DFT results

DFT-r2SCAN gives a Ga atom (bonded to 4 O; to 5 O without the defect; 3.95 Å from the defect) at an O vacancy (charge 0; the missing O was bonded to 3 Ga; nearest metals Ga at 1.7 Å, Ga at 1.9 Å, Ga at 3.1 Å, Ga at 3.2 Å and Ga at 3.7 Å) in Ga2O3 (amorphous) (remark: such values missed their lab check; a learned potential made the glass; includes a lasting rearrangement of the glass) a quadrupole coupling C_Q of ⁷¹Ga of -22.3 MHz and a field-gradient asymmetry η of 0.36.
HSE06 on r2SCAN geometries gives a Ga atom (bonded to 4 O; 2.43 Å from the defect) at an O vacancy holding two H (charge +2; as one H on metal and a hydroxyl; the missing O was bonded to 1 In and 3 Ga; nearest metals Ga at 1.9 Å, Ga at 2.2 Å, Ga at 2.3 Å, In at 2.5 Å and Ga at 3.6 Å) in amorphous In-Ga oxide (In:Ga = 1:5) (remark: such values missed their lab check; a learned potential made the glass) a quadrupole coupling C_Q of ⁷¹Ga of -21.4 MHz.
HSE06 on r2SCAN geometries predicts that a Ga atom (bonded to 4 O at 1.83 to 1.89 Å) in InGaZnO4 (amorphous) (sample 6, generated by quenching, no defect introduced) (remark: such values missed their lab check; a learned potential made the glass) has a quadrupole coupling C_Q of ⁷¹Ga of 16.3 MHz.
LAK on r2SCAN geometries gives a Ga atom (bonded to 5 O; 3.65 Å from the defect) at interstitial H (charge +1; as a hydroxyl; nearest metals Ga at 2.4 Å, Zn at 2.8 Å, In at 2.8 Å, In at 3.4 Å and In at 3.5 Å) in a-InGaZnO (In:Ga:Zn = 2:3:1) (remark: such values missed their lab check; a learned potential made the glass) a quadrupole coupling C_Q of ⁷¹Ga of 18.1 MHz.
LAK on r2SCAN geometries predicts that a Ga atom (neighbours O at 1.82, 1.82 and 1.83 Å; H at 1.69 Å; nearest metal Zn at 2.97 Å; 1.69 Å from the defect) at an O vacancy holding one H (charge +1; as H on metal; the missing O was bonded to 2 In, 1 Ga and 1 Zn; nearest metals Ga at 1.7 Å, In at 2.1 Å, In at 2.6 Å, Zn at 2.6 Å and Ga at 3.7 Å) in a-InGaZnO (In:Ga:Zn = 1:3:2) (remark: such values missed their lab check; a learned potential made the glass) has a quadrupole coupling C_Q of ⁷¹Ga of 17.7 MHz and a field-gradient asymmetry η of 0.28.
DFT-r2SCAN gives a Ga atom (bonded to 4 O at 1.81 to 1.88 Å) (the lower in coupling of 2 such) in a-InGaZnO (In:Ga:Zn = 2:2:1) (sample 6, generated by quenching, no defect introduced) (remark: such values missed their lab check; a learned potential made the glass) a quadrupole coupling C_Q of ⁷¹Ga of -16.7 MHz and a field-gradient asymmetry η of 0.48.
LAK on r2SCAN geometries predicts that a Ga atom (bonded to 4 O; 2.74 Å from the defect) at interstitial H (charge -1; as H on metal; nearest metals In at 1.8 Å, Ga at 2.7 Å, In at 2.8 Å, Ga at 2.9 Å and Ga at 3.1 Å) in non-crystalline In-Ga oxide of metal composition In:Ga = 1:1 (remark: such values missed their lab check; a learned potential made the glass; usually not the lowest form at this charge) has a quadrupole coupling C_Q of ⁷¹Ga of -17.8 MHz.
LAK on r2SCAN geometries predicts that a Ga atom (bonded to 5 O; 3.07 Å from the defect) at interstitial H (charge +1; as a hydroxyl; nearest metals Ga at 2.5 Å, Ga at 2.5 Å, Zn at 2.6 Å, Zn at 2.9 Å and Ga at 3.1 Å) in non-crystalline Ga-Zn oxide of metal composition Ga:Zn = 5:1 (remark: such values missed their lab check; a learned potential made the glass) has a quadrupole coupling C_Q of ⁷¹Ga of -17.3 MHz.
LAK on r2SCAN geometries gives a Ga atom (bonded to 4 O at 1.78 to 1.88 Å) in amorphous Ga-Zn oxide (Ga:Zn = 2:1) (defect-free, quenched sample 1) (remark: such values missed their lab check; a learned potential made the glass) a quadrupole coupling C_Q of ⁷¹Ga of -18.4 MHz.